DFT results

r2SCAN run on Ti at the Σ11 (113)[1-10] symmetric tilt grain boundary in fcc Rh, substituting on the most open Rh site, one solute atom per 0.84 nm² (remark: this method missed its lab check) finished: segregation energy from a substitutional site in bulk Rh (negative if bound) = 0.05 eV